Task: estimate the r2SCAN result for a substitutional Rh impurity at the Ga site in wurtzite GaN (charge state +2).
Answer: on-site force constant of Rh (softest direction) 18.3 eV/Å², on-site force constant of Rh (intermediate direction) 20.7 eV/Å² and on-site force constant of Rh (stiffest direction) 20.7 eV/Å²